{"compound": "Mg2SnGeO4", "space_group": "Cm", "method": "r²SCAN", "remark": "doubtful", "hole eff. mass (directional harmonic avg.) [m0]": 1.230}
{"compound": "h-BN", "space_group": "P63/mmc", "system": "-1.5% biaxial strain in the (0001) plane", "method": "PBE+rVV10L", "remark": "doubtful", "hole eff. mass (directional harmonic avg.) [m0]": 0.912}